Simulation summary

formula	space group	system	experimental value	theory	remark	result
GaAlNP	R3m	-	-	PBE+D4	-	density of states N(E) averaged over approximately EF ± 0.2 eV 0.157 states/eV per atom; average electron speed at the Fermi level 4.772 10⁵ m/s
3R-WS2	R3m	sheet, 2 layers	-	PBE+D3(BJ)	doubtful	E_vac − E_CBM 3.81 eV
OsFeNi6	C2/m	neutral nickel vacancy defect (next to 2 Fe, 8 Ni and 2 Os), 32-atom cell	-	DFT (PBE)	-	mean outward relaxation of the nearest neighbours around the defect -0.037 Å; maximum host-atom displacement 0.065 Å
Ag	Fm-3m	(001) surface, 4.1 Å film	work function 4.64 eV (fcc, single crystal, (001) face)	DFT (PBEsol)	-	work function 4.56 eV
Be3Ni	I4/mmm	-	-	r2SCAN meta-GGA	-	density of states N(E) averaged over approximately EF ± 0.2 eV 0.231 states/eV per atom; average electron speed at the Fermi level 7.215 10⁵ m/s
potassium sulfide	Fm-3m	(1 1 1) face, 8.6 Å film	-	DFT-LDA	-	E_vac − E_CBM 0.68 eV
B1 lead telluride	-	antimony dopant on a lead site, 12.5% Sb	-	DFT (PBEsol)	-	a 6.414 Å; average bond length at the dopant site (6 nearest neighbors) 3.139 Å; lattice volume change on a per-atom basis -1.008 %
K2BiSbF12	Cmmm	-	-	DFT (PBEsol)	-	mixing energy relative to KBiF6 and KSbF6 in the P42/mcm structure 0.064 meV/atom
TiNbSi4	Amm2	(0 1 0) face, 7.0 Å film	-	DFT (PBEsol)	-	γ_surf 2.06 J m-2
germanium dioxide	-	slab model of the (001) surface, about 7 Å thick, with Ti for the outermost Ge	-	DFT (PBE)	-	average nearest-neighbor distance ⟨dNN⟩ 1.872 Å; thickness between the outermost atoms 5.889 Å; distance from a substituted site to the nearest host atom in the film 1.845 Å
Pd5CdAs	P4/mmm	neutral palladium vacancy defect (12-fold site), 28-atom cell	-	DFT (PBEsol)	-	density of states N(E) averaged over approximately EF ± 0.4 eV 0.366 states/eV per atom
HfVSe4	P2/m	two-dimensional crystal, 1 layer	-	PBE+D3(BJ)	-	density of states N(E) averaged over approximately EF ± 0.2 eV 0.427 states/eV per atom; near-EF spin polarization 76.65 %; highest spin moment of any atom 1.240 Bohr magnetons
Mg2PCl	P-6m2	-	-	DFT (PBEsol)	-	a 4.481 Å; lattice parameter c 5.163 Å; density 2.127 g/cm³; average nearest-neighbor distance ⟨dNN⟩ 2.582 Å; average distance between Cl and its 5 nearest neighbours 2.585 Å
Mo3WS4Se4	R3m	two-dimensional crystal, 1 layer	-	MACE-MPA-0+D3(BJ) (machine-learned potential)	-	formation energy per atom -0.72 eV/atom
Si6GeC5	P31m	neutral silicon vacancy defect (site 1 of 3), 36-atom cell, from the pure elements	-	DFT (PBE)	-	formation energy E_f 2.58 eV
Hf2Se3S	P-3m1	-	-	SevenNet-l3i5+D3(BJ) (machine-learned potential)	-	formation energy per atom -1.43 eV/atom